First-principles data

crystal; space group; case; theory; remark; surface energy σ [J m-2]
AlLa2Mg; Fm-3m; (110)-oriented surface, thickness t = 8.1 Å; DFT-PBEsol; -; 0.94
PdIrSi2; P2_1/m; (001)-oriented surface, thickness t = 12.1 Å; DFT-HSE06; doubtful: it includes the strain energy of another functional's geometry; 2.06
YNb2B6; P6/mmm; (10-10) surface, 18.8 Å film; r2SCAN+SOC; doubtful: it includes the strain energy of another functional's geometry; 3.68
InSn; Pmmn; (001) surface, 20.1 Å film; SevenNet-0 (machine-learned potential); -; 0.24
Ru5Mo3; P-6m2; (11-20)-oriented surface, thickness t = 6.8 Å; HISS; doubtful: it includes the strain energy of another functional's geometry; 3.11
CuPd2Ta; P4/mmm; (110)-oriented surface, thickness t = 10.0 Å; EAM (force field); -; 1.60
CsZnI3; C2/m; (110) surface, 8.2 Å film; PET-OMAD-S (machine-learned potential); -; 0.06
Ga4Sc2La; Immm; (100)-oriented surface, thickness t = 4.1 Å; PET-MAD-S 1.6 (machine-learned potential); -; 1.37
Hf4PdCu; P4/mmm; (110) surface, 9.0 Å film; DFT-PBEsol; -; 2.05
Al4Mn; I4/m; (110)-oriented surface, thickness t = 13.2 Å; DFT (LDA); doubtful: it includes the strain energy of another functional's geometry; 1.62
Rh5Ti; Cmmm; (100)-oriented surface, thickness t = 7.6 Å; WC; doubtful: it includes the strain energy of another functional's geometry; 2.79
Sn2Ni3Sb2; Cm; (010)-oriented surface, thickness t = 8.1 Å; MACE-MPA-0 (machine-learned potential); -; 0.82
CoPtF6; R-3; (10-10) surface, 5.8 Å film; DFT-r2SCAN; -; 0.61
AlZnIr2; Fm-3m; (110)-oriented surface, thickness t = 12.7 Å; HISS+SOC; doubtful: it includes the strain energy of another functional's geometry; 2.54
Ir2Cu3Al3; P3m1; (11-20) surface, 10.4 Å film; BEEF-vdW; doubtful: it includes the strain energy of another functional's geometry; 1.55
CuGe2P3; Imm2; (100) surface, 7.6 Å film; DFT-HSE06; doubtful: it includes the strain energy of another functional's geometry; 0.80